Simulation summary

Compound, Space group, experiment, Theory, Remark, Result
V-phase Ni4Si7Ti4, -, -, r2SCAN meta-GGA, -, optical absorption per unit volume of a small spherical particle in water between 400 and 700 nm 15 μm²/μm³; optical absorption per unit volume of a small spherical particle in water between 700 and 1350 nm 5.2 μm²/μm³
rhombohedral As2Sn3Te6, R-3m, -, r²SCAN+rVV10, -, average Bader volume per Sn atom 24.9 Å3; average Bader volume per As atom 22.0 Å3; average Bader volume per Te atom 34.9 Å3
triclinic C7H11NNiO8, P-1, -, r²SCAN+U+rVV10, -, effective valence band density of states (300 K) 6.5e+20 cm⁻³; ΔE to next VB (same spin) 0.20 eV; absolute VBM↑–VBM↓ separation 0.64 eV
tetragonal IrLa5S4, I4/mmm, -, r²SCAN+rVV10, -, interband ε2 at 3 eV 7.3; interband ε2 at 5 eV 5.1
orthorhombic Sc2Se4Sn, Cmcm, -, r²SCAN shifted to the HSE06 gap, -, "n (E ∥ a, λ = 589 nm) 3.81; b-axis refractive index at 589 nm 3.57; refractive index nc at 589 nm 3.50"
Tl2HgTcCl8, P-1, -, r²SCAN+rVV10, -, density of states effective mass for electrons 9.0 m0; effective density of states for electrons at room temperature 6.8e+20 cm⁻³; CB1–CB2 separation within the CBM spin channel 0.00 eV; hole effective mass 3.8 m0; DOS effective mass m*_DOS (holes) 5.8 m0; effective valence band density of states (300 K) 3.5e+20 cm⁻³
triclinic C10H9BrN4OS, P-1, -, r²SCAN with spin–orbit coupling, -, energy separation of the spin-split valence bands 0.00 meV; spin-splitting parameter α of the valence band 0.00 eV Å; spin splitting of the conduction band 0.00 meV; conduction band spin splitting parameter αc 0.00 eV Å
Hf2Ni2Zn3, C2/m, -, r2SCAN meta-GGA, -, elastic shear modulus 63.1 GPa; E 165 GPa; Poisson's ratio ν 0.31; density ρ 10.7 g/cm³; modulus of hydrostatic compression 143 GPa; elastic anisotropy (universal index) 0.59
cubic Laves phase CeOs2, -, "band gap = 0 eV (C15 (MgCu2 type), a metal, no gap)", HSE06 hybrid DFT, -, calculated band gap 0.00 eV
orthorhombic AlFe2Zr2, Cmmm, -, r2SCAN meta-GGA, -, real permittivity ε′ at 633 nm 2.7; imaginary permittivity ε″ at 633 nm 28
trigonal BaGeIn, P3m1, -, r2SCAN meta-GGA, -, average Bader volume per Ba atom 30.1 Å3; average Bader volume per In atom 32.1 Å3; average Bader volume per Ge atom 33.0 Å3
monoclinic Ni3O8Te, P2, -, r²SCAN+U, -, Fermi-level DOS projected onto Ni 3d orbitals (per eV per Ni atom) 0.035; Fermi-level DOS projected onto Te 5s orbitals (per eV per Te atom) 0.00; Fermi-level DOS projected onto Te 5p orbitals (per eV per Te atom) 0.002; Fermi-level DOS projected onto O 2p orbitals (per eV per O atom) 0.030
NiCu4Au3, I4/mmm, -, r2SCAN meta-GGA, -, C11 218 GPa; C12 144 GPa; C13 147 GPa; C33 189 GPa; C44 68.1 GPa; C66 71.4 GPa
trigonal AcO6PuRh, P312, -, r²SCAN+U, -, Pu 6d orbital occupancy per atom 1.5; band center ε_6d − E_VBM of occupied Pu states -4.52 eV; Pu 5f orbital occupancy per atom 4.7; band center ε_5f − E_VBM of occupied Pu states -2.35 eV; O 2p orbital occupancy per atom 4.6; band center ε_2p − E_VBM of occupied O states -3.50 eV
MgPdZnGa2, P21/m, -, r2SCAN meta-GGA, -, Ga 4p orbital occupancy per atom 2.6; mean energy of the filled gallium 4p states measured from the Fermi level -3.70 eV
triclinic Al2Ga3Zn3, P-1, -, r2SCAN meta-GGA, -, wavelength of the reflectance dip 700 nm; reflectance at the local minimum of the reflection spectrum 83 %
orthorhombic TmZn3, Pnma, -, r2SCAN meta-GGA, 4f levels left out, calculated band gap 0.00 eV
orthorhombic Cu4LaSr, Pmmm, -, r2SCAN meta-GGA, -, calculated band gap 0.00 eV
monoclinic C19H13ClO, Pc, -, r²SCAN with spin–orbit coupling, -, band gap Eg including spin-orbit coupling (r2SCAN) 2.22 eV
BiNb3(PO4)6, R3, -, r²SCAN shifted to the HSE06 gap, -, direct absorption onset at α = 1 μm⁻¹ 3.79 eV; calculated blueshift of the absorption onset from the bandgap 0.04 eV; direct absorption onset at α = 10 μm⁻¹ 4.42 eV; α at 589 nm (direct transitions only) 0.00 per μm; η_max of an ideal 0.5 μm thick solar cell (direct transitions only) 0.3 %
orthorhombic AgCrS4Zr, Imma, -, r2SCAN meta-GGA, -, effective electron mass in the b direction 0.38 m0; effective electron mass in the a direction 0.53 m0; me* along c 1.3 m0
rhombohedral BrF6Rb, R-3m, -, r²SCAN shifted to the HSE06 gap, -, direct absorption onset at α = 1 μm⁻¹ 5.20 eV; calculated blueshift of the absorption onset from the bandgap 0.04 eV; direct absorption onset at α = 10 μm⁻¹ 5.20 eV; α at 589 nm (direct transitions only) 0.00 per μm; η_max of an ideal 0.5 μm thick solar cell (direct transitions only) 0.0 %
SrPbS2, P4/mmm, -, r²SCAN+rVV10 shifted to the HSE06 gap, -, calculated blueshift of the absorption onset from the bandgap 0.18 eV; direct absorption onset at α = 10 μm⁻¹ 2.31 eV; α at 589 nm (direct transitions only) 6.0 per μm; η_max of an ideal 0.5 μm thick solar cell (direct transitions only) 27.8 %
tetragonal Bi4PdPt, P4/mmm, -, r²SCAN+rVV10, -, Bi 6p orbital occupancy per atom 3.1; mean energy of the filled bismuth 6p states measured from the Fermi level -3.32 eV
HgFe2Br8, C2/m, -, r²SCAN+U+rVV10, -, net magnetization 0.00 μB/atom
rhombohedral IrNV2, R-3m, -, r2SCAN meta-GGA, -, reflectivity at 450 nm 64 %; reflectivity at 550 nm 60 %; reflectivity at 633 nm 66 %; reflectivity at 650 nm 67 %
rhombohedral Al17Mg2, R-3m, -, r2SCAN meta-GGA, -, Al 3p orbital occupancy per atom 2.2; mean energy of the filled aluminum 3p states measured from the Fermi level -4.22 eV
orthorhombic AgBaScTe3, Cmcm, -, r²SCAN+rVV10, -, cell volume per atom 30.3 Å^3/atom
cubic FeHfIrSn, F-43m, -, r²SCAN with spin–orbit coupling, -, magnetocrystalline anisotropy constant -1.73 MJ/m³; MCA energy -0.71 meV per magnetic atom
hexagonal CrF6K2, P63mc, -, r²SCAN+U shifted to the HSE06 gap, -, direct absorption onset at α = 1 μm⁻¹ 3.38 eV; calculated blueshift of the absorption onset from the bandgap 0.10 eV; direct absorption onset at α = 10 μm⁻¹ 5.36 eV; α at 589 nm (direct transitions only) 0.00 per μm; η_max of an ideal 0.5 μm thick solar cell (direct transitions only) 0.8 %
SrMgP2O7, P21/c, -, HSE06 hybrid DFT, -, calculated band gap 7.39 eV
SrPt2AlSn, P21/m, -, r2SCAN meta-GGA, -, Sn 5p orbital occupancy per atom 2.9; mean energy of the filled tin 5p states measured from the Fermi level -3.37 eV